ordered AlAs<sub>0.25</sub>Sb<sub>0.75</sub> (space group P3m1) by vdW-DF-cx -> hole effective mass (harmonic mean over directions) 0.217 m₀
AgBa<sub>2</sub>AsO<sub>6</sub> (space group I4/m) by r²SCAN+rVV10 -> hole effective mass (harmonic mean over directions) 2.734 m₀
MoK<sub>2</sub>OF<sub>5</sub> (space group I4mm) by DFT-r2SCAN (remark: doubtful: two programs disagree under PBEsol) -> hole effective mass (harmonic mean over directions) 7.455 m₀
Cs3Sc2AlSb3H3 (space group R3) by HISS+SOC (remark: doubtful) -> hole effective mass (harmonic mean over directions) 1.609 m₀